Formula  Space group  Theory  Remark  ΔE_mix vs. P2/m Ru2CoPtSi8 and P2/m Mo2CoPtSi8 [meV per atom]
CoMoPtRuSi8  P2/m  DFT (LDA)  doubtful: the cell and its end members may not have kept one structure  26.10